At the HSE06//r2SCAN+rVV10 level, the reaction 1/2 Cl2(g) → Cl(surface) on initially clean Si(111)-(2×2) adatom–rest-atom surface after adsorption of 3.9 Cl atoms per nm² (1.53 nm² surface cell) (remark: r2SCAN+rVV10 missed its lab check on metals) shows an average ΔE of reaction over the coverage range from zero to the present coverage of -2.69 eV and a mean energy of reaction for raising the coverage from 2.6 per nm² to this value of -2.49 eV. According to HSE06//r2SCAN+rVV10, the reaction H(surface) + HBr(g) → Br(surface) + H2(g) on Ge(100)-(2×1), with one H on each dimer atom, after replacing 1.6 H per nm² by Br (1.28 nm² cell) (remark: r2SCAN+rVV10 missed its lab check on metals) has an average ΔE of reaction over the coverage range from zero to the present coverage of -0.69 eV and a mean energy of reaction for raising the coverage from 0.8 per nm² to this value of -0.69 eV. According to HSE06//r2SCAN+rVV10, the reaction 1/2 Br2(g) → Br(surface) on 4H-SiC(11$\bar{2}$0) with 3.7 Br per nm² adsorbed onto the initially bare surface (1.07 nm² surface cell) (remark: r2SCAN+rVV10 missed its lab check on metals) has an average ΔE of reaction over the coverage range from zero to the present coverage of -1.64 eV and a mean energy of reaction for raising the coverage from 1.9 per nm² to this value of -1.59 eV. According to r2SCAN+rVV10, the reaction 1/2 H2(g) → H(surface) on initially bare β-Si3N4(10-10), after adsorbing 13.6 H per nm² (1.32 nm² cell) (remark: not checked against measurements; a rebuilt layer, which a real surface needn't reach) has an average ΔE of reaction over the coverage range from zero to the present coverage of -0.94 eV and a mean energy of reaction for raising the coverage from 9.1 per nm² to this value of 0.29 eV. At the rev-vdW-DF2//r2SCAN+rVV10 level, the reaction Cl(g) → Cl(surface) on Cl-covered Pd(111) at a coverage of 15.3 Cl atoms/nm², starting from the clean surface (0.79 nm² surface cell) (remark: r2SCAN+rVV10 missed its lab check; a rebuilt layer, which a real surface needn't reach; its electronic state is in doubt; r2SCAN+rVV10's magnetism here may be an artefact) shows an average ΔE of reaction over the coverage range from zero to the present coverage of -2.50 eV. According to r2SCAN+rVV10, the reaction Br(g) → Br(surface) on initially bare Si-Co-Si-trilayer-terminated CoSi$_{2}$(111) after adsorption of 12.8 Br per nm² (1.10 nm² surface cell) (remark: not checked against measurements; a rebuilt layer, which a real surface needn't reach) has an average ΔE of reaction over the coverage range from zero to the present coverage of -2.66 eV. At the r2SCAN+rVV10 level, the reaction H2S(g) → S(surface) + H2(g) on S-covered Rh(111) at a coverage of 4.0 S atoms/nm², starting from the clean surface (0.75 nm² surface cell) (remark: this method missed its lab check; r2SCAN+rVV10's magnetism here may be an artefact) shows an average ΔE of reaction over the coverage range from zero to the present coverage of -2.46 eV.